Compound; Case; Method; Remark; Result
nitrogen–scandium neutral-atom pair in isolation; lowest electronic state found, classical scattering by the repulsive part of the potential, Sc striking N at rest, by laboratory energy; scalar-relativistic r2SCAN; not checked against measurements; nuclear contribution to the stopping cross section at 421 eV 300 eV Å²
gallium–rhenium neutral-atom pair in isolation; lowest electronic state found, classical scattering by the repulsive part of the potential, Re striking Ga at rest, by laboratory energy; scalar-relativistic r2SCAN; not checked against measurements; "nuclear contribution to the stopping cross section at 367 eV 658 eV Å²; nuclear contribution to the stopping cross section at 1101 eV 1260 eV Å²; nuclear contribution to the stopping cross section at 3671 eV 2400 eV Å²; nuclear contribution to the stopping cross section at 11012 eV 4060 eV Å²"
sulfur–yttrium neutral-atom pair in isolation; lowest electronic state found, classical scattering by the repulsive part of the potential, Y striking S at rest, by laboratory energy; scalar-relativistic r2SCAN; not checked against measurements; "nuclear contribution to the stopping cross section at 377 eV 591 eV Å²; nuclear contribution to the stopping cross section at 1132 eV 1060 eV Å²; nuclear contribution to the stopping cross section at 3773 eV 1690 eV Å²; nuclear contribution to the stopping cross section at 11319 eV 2420 eV Å²"
an isolated pair of neutral Mg and Ga atoms; lowest electronic state found, classical scattering by the repulsive part of the potential, Mg striking Ga at rest, by laboratory energy; scalar-relativistic r2SCAN; not checked against measurements; "nuclear contribution to the stopping cross section at 135 eV 152 eV Å²; nuclear contribution to the stopping cross section at 405 eV 270 eV Å²; nuclear contribution to the stopping cross section at 1349 eV 435 eV Å²; nuclear contribution to the stopping cross section at 4046 eV 598 eV Å²"
an isolated pair of neutral Co and Zr atoms; lowest electronic state found, classical scattering by the repulsive part of the potential, Zr striking Co at rest, by laboratory energy; scalar-relativistic r2SCAN; not checked against measurements; "nuclear contribution to the stopping cross section at 255 eV 430 eV Å²; nuclear contribution to the stopping cross section at 764 eV 847 eV Å²; nuclear contribution to the stopping cross section at 2548 eV 1640 eV Å²; nuclear contribution to the stopping cross section at 7644 eV 2590 eV Å²"
cobalt–xenon neutral-atom pair in isolation; lowest electronic state found, classical scattering by the repulsive part of the potential, Co striking Xe at rest, by laboratory energy; scalar-relativistic r2SCAN; not checked against measurements; "nuclear contribution to the stopping cross section at 145 eV 272 eV Å²; nuclear contribution to the stopping cross section at 435 eV 517 eV Å²; nuclear contribution to the stopping cross section at 1449 eV 951 eV Å²; nuclear contribution to the stopping cross section at 4347 eV 1510 eV Å²"
an isolated pair of neutral B and Ti atoms; lowest electronic state found, classical scattering by the repulsive part of the potential, B striking Ti at rest, by laboratory energy; scalar-relativistic r2SCAN; not checked against measurements; "nuclear contribution to the stopping cross section at 123 eV 67.7 eV Å²; nuclear contribution to the stopping cross section at 368 eV 112 eV Å²; nuclear contribution to the stopping cross section at 1226 eV 154 eV Å²; nuclear contribution to the stopping cross section at 3678 eV 180 eV Å²"
chlorine–antimony neutral-atom pair in isolation; lowest electronic state found, classical scattering by the repulsive part of the potential, Cl striking Sb at rest, by laboratory energy; scalar-relativistic r2SCAN; not checked against measurements; "nuclear contribution to the stopping cross section at 129 eV 202 eV Å²; nuclear contribution to the stopping cross section at 387 eV 358 eV Å²; nuclear contribution to the stopping cross section at 1291 eV 616 eV Å²; nuclear contribution to the stopping cross section at 3873 eV 893 eV Å²"
an isolated pair of neutral Ca and In atoms; lowest electronic state found, classical scattering by the repulsive part of the potential, In striking Ca at rest, by laboratory energy; scalar-relativistic r2SCAN; not checked against measurements; "nuclear contribution to the stopping cross section at 386 eV 675 eV Å²; nuclear contribution to the stopping cross section at 1159 eV 1190 eV Å²; nuclear contribution to the stopping cross section at 3865 eV 2080 eV Å²; nuclear contribution to the stopping cross section at 11595 eV 3110 eV Å²"
free pair of neutral rhenium atoms; lowest electronic state found, classical scattering by the repulsive part of the potential, Re striking Re at rest, by laboratory energy; scalar-relativistic r2SCAN; not checked against measurements; "nuclear contribution to the stopping cross section at 200 eV 503 eV Å²; nuclear contribution to the stopping cross section at 600 eV 1050 eV Å²; nuclear contribution to the stopping cross section at 2000 eV 2150 eV Å²; nuclear contribution to the stopping cross section at 6000 eV 3830 eV Å²"
scandium–iridium neutral-atom pair in isolation; lowest electronic state found, classical scattering by the repulsive part of the potential, Ir striking Sc at rest, by laboratory energy; scalar-relativistic r2SCAN; not checked against measurements; "nuclear contribution to the stopping cross section at 528 eV 647 eV Å²; nuclear contribution to the stopping cross section at 1583 eV 1280 eV Å²; nuclear contribution to the stopping cross section at 5276 eV 2450 eV Å²; nuclear contribution to the stopping cross section at 15827 eV 3930 eV Å²"
carbon–xenon neutral-atom pair in isolation; lowest electronic state found, classical scattering by the repulsive part of the potential, C striking Xe at rest, by laboratory energy; scalar-relativistic r2SCAN; not checked against measurements; "nuclear contribution to the stopping cross section at 109 eV 53.5 eV Å²; nuclear contribution to the stopping cross section at 327 eV 88.5 eV Å²; nuclear contribution to the stopping cross section at 1091 eV 136 eV Å²; nuclear contribution to the stopping cross section at 3274 eV 175 eV Å²"
aluminum–barium neutral-atom pair in isolation; lowest electronic state found, classical scattering by the repulsive part of the potential, Al striking Ba at rest, by laboratory energy; scalar-relativistic r2SCAN; not checked against measurements; "nuclear contribution to the stopping cross section at 120 eV 151 eV Å²; nuclear contribution to the stopping cross section at 359 eV 249 eV Å²; nuclear contribution to the stopping cross section at 1196 eV 407 eV Å²; nuclear contribution to the stopping cross section at 3589 eV 575 eV Å²"
potassium–gallium neutral-atom pair in isolation; lowest electronic state found, classical scattering by the repulsive part of the potential, Ga striking K at rest, by laboratory energy; scalar-relativistic r2SCAN; not checked against measurements; "nuclear contribution to the stopping cross section at 278 eV 468 eV Å²; nuclear contribution to the stopping cross section at 835 eV 798 eV Å²; nuclear contribution to the stopping cross section at 2783 eV 1340 eV Å²; nuclear contribution to the stopping cross section at 8350 eV 1990 eV Å²"
an isolated pair of neutral Mg and K atoms; lowest electronic state found, classical scattering by the repulsive part of the potential, Mg striking K at rest, by laboratory energy; scalar-relativistic r2SCAN; not checked against measurements; "nuclear contribution to the stopping cross section at 162 eV 247 eV Å²; nuclear contribution to the stopping cross section at 486 eV 369 eV Å²; nuclear contribution to the stopping cross section at 1622 eV 549 eV Å²; nuclear contribution to the stopping cross section at 4865 eV 682 eV Å²"
cobalt–germanium neutral-atom pair in isolation; lowest electronic state found, classical scattering by the repulsive part of the potential, Co striking Ge at rest, by laboratory energy; scalar-relativistic r2SCAN; not checked against measurements; "nuclear contribution to the stopping cross section at 181 eV 318 eV Å²; nuclear contribution to the stopping cross section at 543 eV 604 eV Å²; nuclear contribution to the stopping cross section at 1811 eV 1070 eV Å²; nuclear contribution to the stopping cross section at 5434 eV 1620 eV Å²"
sodium–mercury neutral-atom pair in isolation; lowest electronic state found, classical scattering by the repulsive part of the potential, Na striking Hg at rest, by laboratory energy; scalar-relativistic r2SCAN; not checked against measurements; "nuclear contribution to the stopping cross section at 111 eV 80.5 eV Å²; nuclear contribution to the stopping cross section at 334 eV 144 eV Å²; nuclear contribution to the stopping cross section at 1115 eV 245 eV Å²; nuclear contribution to the stopping cross section at 3344 eV 365 eV Å²"
an isolated pair of neutral Be and Au atoms; lowest electronic state found, classical scattering by the repulsive part of the potential, Au striking Be at rest, by laboratory energy; scalar-relativistic r2SCAN; not checked against measurements; "nuclear contribution to the stopping cross section at 2286 eV 479 eV Å²; nuclear contribution to the stopping cross section at 6857 eV 814 eV Å²; nuclear contribution to the stopping cross section at 22856 eV 1260 eV Å²; nuclear contribution to the stopping cross section at 68567 eV 1670 eV Å²"
beryllium–vanadium neutral-atom pair in isolation; lowest electronic state found, classical scattering by the repulsive part of the potential, V striking Be at rest, by laboratory energy; scalar-relativistic r2SCAN; not checked against measurements; "nuclear contribution to the stopping cross section at 665 eV 293 eV Å²; nuclear contribution to the stopping cross section at 1996 eV 457 eV Å²; nuclear contribution to the stopping cross section at 6653 eV 615 eV Å²; nuclear contribution to the stopping cross section at 19958 eV 703 eV Å²"
an isolated pair of neutral Se and Kr atoms; lowest electronic state found, classical scattering by the repulsive part of the potential, Se striking Kr at rest, by laboratory energy; scalar-relativistic r2SCAN; not checked against measurements; "nuclear contribution to the stopping cross section at 194 eV 440 eV Å²; nuclear contribution to the stopping cross section at 583 eV 797 eV Å²; nuclear contribution to the stopping cross section at 1942 eV 1410 eV Å²; nuclear contribution to the stopping cross section at 5827 eV 2220 eV Å²"
an isolated pair of neutral Co and Pb atoms; lowest electronic state found, classical scattering by the repulsive part of the potential, Co striking Pb at rest, by laboratory energy; scalar-relativistic r2SCAN; not checked against measurements; "nuclear contribution to the stopping cross section at 128 eV 210 eV Å²; nuclear contribution to the stopping cross section at 385 eV 401 eV Å²; nuclear contribution to the stopping cross section at 1284 eV 743 eV Å²; nuclear contribution to the stopping cross section at 3853 eV 1240 eV Å²"
strontium–tungsten neutral-atom pair in isolation; lowest electronic state found, classical scattering by the repulsive part of the potential, Sr striking W at rest, by laboratory energy; scalar-relativistic r2SCAN; not checked against measurements; "nuclear contribution to the stopping cross section at 148 eV 325 eV Å²; nuclear contribution to the stopping cross section at 443 eV 629 eV Å²; nuclear contribution to the stopping cross section at 1477 eV 1190 eV Å²; nuclear contribution to the stopping cross section at 4430 eV 1980 eV Å²"
cobalt–thallium neutral-atom pair in isolation; lowest electronic state found, classical scattering by the repulsive part of the potential, Tl striking Co at rest, by laboratory energy; scalar-relativistic r2SCAN; not checked against measurements; "nuclear contribution to the stopping cross section at 447 eV 729 eV Å²; nuclear contribution to the stopping cross section at 1340 eV 1380 eV Å²; nuclear contribution to the stopping cross section at 4468 eV 2570 eV Å²; nuclear contribution to the stopping cross section at 13404 eV 4290 eV Å²"
nickel–arsenic neutral-atom pair in isolation; lowest electronic state found, classical scattering by the repulsive part of the potential, As striking Ni at rest, by laboratory energy; scalar-relativistic r2SCAN; not checked against measurements; "nuclear contribution to the stopping cross section at 228 eV 398 eV Å²; nuclear contribution to the stopping cross section at 683 eV 771 eV Å²; nuclear contribution to the stopping cross section at 2276 eV 1400 eV Å²; nuclear contribution to the stopping cross section at 6829 eV 2120 eV Å²"
sulfur–iridium neutral-atom pair in isolation; lowest electronic state found, classical scattering by the repulsive part of the potential, Ir striking S at rest, by laboratory energy; scalar-relativistic r2SCAN; not checked against measurements; "nuclear contribution to the stopping cross section at 700 eV 674 eV Å²; nuclear contribution to the stopping cross section at 2099 eV 1300 eV Å²; nuclear contribution to the stopping cross section at 6996 eV 2360 eV Å²; nuclear contribution to the stopping cross section at 20987 eV 3620 eV Å²"
an isolated pair of neutral C and Bi atoms; lowest electronic state found, classical scattering by the repulsive part of the potential, C striking Bi at rest, by laboratory energy; scalar-relativistic r2SCAN; not checked against measurements; "nuclear contribution to the stopping cross section at 106 eV 34.1 eV Å²; nuclear contribution to the stopping cross section at 317 eV 59.6 eV Å²; nuclear contribution to the stopping cross section at 1057 eV 97.9 eV Å²; nuclear contribution to the stopping cross section at 3172 eV 135 eV Å²"
gallium–iridium neutral-atom pair in isolation; lowest electronic state found, classical scattering by the repulsive part of the potential, Ir striking Ga at rest, by laboratory energy; scalar-relativistic r2SCAN; not checked against measurements; "nuclear contribution to the stopping cross section at 376 eV 663 eV Å²; nuclear contribution to the stopping cross section at 1127 eV 1290 eV Å²; nuclear contribution to the stopping cross section at 3757 eV 2450 eV Å²; nuclear contribution to the stopping cross section at 11271 eV 4160 eV Å²"
fluorine–cobalt neutral-atom pair in isolation; lowest electronic state found, classical scattering by the repulsive part of the potential, Co striking F at rest, by laboratory energy; scalar-relativistic r2SCAN; not checked against measurements; "nuclear contribution to the stopping cross section at 410 eV 334 eV Å²; nuclear contribution to the stopping cross section at 1231 eV 571 eV Å²; nuclear contribution to the stopping cross section at 4102 eV 944 eV Å²; nuclear contribution to the stopping cross section at 12306 eV 1290 eV Å²"
beryllium–niobium neutral-atom pair in isolation; lowest electronic state found, classical scattering by the repulsive part of the potential, Be striking Nb at rest, by laboratory energy; scalar-relativistic r2SCAN; not checked against measurements; "nuclear contribution to the stopping cross section at 110 eV 39.4 eV Å²; nuclear contribution to the stopping cross section at 329 eV 63.8 eV Å²; nuclear contribution to the stopping cross section at 1097 eV 93.6 eV Å²; nuclear contribution to the stopping cross section at 3291 eV 113 eV Å²"
oxygen–iron neutral-atom pair in isolation; lowest electronic state found, classical scattering by the repulsive part of the potential, Fe striking O at rest, by laboratory energy; scalar-relativistic r2SCAN; not checked against measurements; "nuclear contribution to the stopping cross section at 449 eV 302 eV Å²; nuclear contribution to the stopping cross section at 1347 eV 536 eV Å²; nuclear contribution to the stopping cross section at 4491 eV 909 eV Å²; nuclear contribution to the stopping cross section at 13472 eV 1180 eV Å²"
chromium–rhenium neutral-atom pair in isolation; lowest electronic state found, classical scattering by the repulsive part of the potential, Re striking Cr at rest, by laboratory energy; scalar-relativistic r2SCAN; not checked against measurements; "nuclear contribution to the stopping cross section at 458 eV 600 eV Å²; nuclear contribution to the stopping cross section at 1374 eV 1210 eV Å²; nuclear contribution to the stopping cross section at 4581 eV 2370 eV Å²; nuclear contribution to the stopping cross section at 13744 eV 3920 eV Å²"
gallium–tantalum neutral-atom pair in isolation; lowest electronic state found, classical scattering by the repulsive part of the potential, Ta striking Ga at rest, by laboratory energy; scalar-relativistic r2SCAN; not checked against measurements; "nuclear contribution to the stopping cross section at 360 eV 645 eV Å²; nuclear contribution to the stopping cross section at 1079 eV 1240 eV Å²; nuclear contribution to the stopping cross section at 3595 eV 2350 eV Å²; nuclear contribution to the stopping cross section at 10786 eV 3980 eV Å²"